Simulation summary

Q: What does GGA-PBEsol give for WZr2Si6 (C222, No. 21) (remark: without LO-TO splitting)?
A: The highest phonon wavenumber at q = 0 (without LO–TO splitting) is 404 cm^-1.

Q: What does r²SCAN give for Al3CuIrMo (P2/m, No. 10)?
A: The electronic DOS in a window of about ±0.2 eV centered on the Fermi energy is 0.534 states/eV per atom, the Drude plasma energy ħω_p averaged over directions is 4.154 eV and the ρ0λ averaged over transport directions is 14.90 10⁻¹⁶ Ω m².

Task: estimate the HSE result for NbHfSi2As2 (P4mm, No. 99).
Answer: electronic DOS in a window of about ±0.2 eV centered on the Fermi energy 0.197 states/eV per atom

Task: estimate the GGA-PBEsol result for TaTiC (R3m, No. 160).
Answer: calculated band gap Eg 0.0 eV

Q: What does v2-sregTM give for GaCd (P-6m2, No. 187) (using the MgGa cell parameters)?
A: The calculated band gap Eg is 0.0 eV.

Task: estimate the r²SCAN result for BeZn3Se4 (P-4m2).
Answer: lowest zone-centre optic mode frequency (negative when imaginary) 64.12 cm^-1, ε∞ (isotropic average) 6.177, orientationally averaged refractive index in the long-wavelength limit 2.485 and optical birefringence (extraordinary minus ordinary) 0.011

Task: estimate the r²SCAN result for Al5PdTi (P4/mmm, No. 123).
Answer: formation energy per atom -0.5 eV atom⁻¹

Q: What does r²SCAN give for KBC (P-6m2, No. 187)?
A: The lowest zone-centre optic mode frequency (negative when imaginary) is 180.6 cm^-1.

Q: What does HSE06+D3(BJ) give for Cu2SnCl6 (R3) (-1.5% biaxial strain in the (0001) plane)?
A: The calculated direct gap Eg,dir is 2.413 eV, the energy relative to the unstrained structure is 2.269 meV per atom and the mean in-plane stress (negative in compression) is -1.121 GPa.

Task: estimate the HISS result for Ti4Al3 (P6/mmm).
Answer: lowest zone-centre optic mode frequency (negative when imaginary) 156.3 cm^-1

Q: What does TM give for CoRhFeGa (Pmmm)?
A: The atomic volume is 12 Å³ per atom.

Task: estimate the GGA-PBEsol result for InScSe2 (P63/mmc, No. 194) (biaxially strained by -2% in the (0001) plane).
Answer: atomic volume 23 Å³ per atom